First-principles data

Au dissolved in Pd at 800 K by r2SCAN meta-GGA => free energy of segregation to grain boundaries -0.109 eV, segregation energy at the deepest site -0.222 eV, volume added per dissolved atom 2.551 Å³
WN/InGaAs2(110) interface by r2SCAN meta-GGA => interface energy -0.63 J/m²
NiSi/InGaAs2(001) interface by r2SCAN meta-GGA => interface energy 1.23 J/m²
rock-salt NbN(100)/ZrH2(112) by r2SCAN+rVV10 => work of separation 2.14 J/m², shortest distance across 2.13 Å, contact potential -0.06 eV